B at the Σ3 (112)[1-10] symmetric tilt grain boundary (coherent twin) in bcc W, interstitial, 1.36 solute atoms per nm² | r2SCAN meta-GGA | shortest B–W interatomic distance 2.08 angstrom | boron solute charge by Bader partitioning -1.30 e | Δδn (normal expansion, relative to clean GB) 0.07 angstrom